Computed values

## CaIn2O4 (calcium indate) in Cmcm
DFT (r2SCAN) results
V/N: 13 Å³ per atom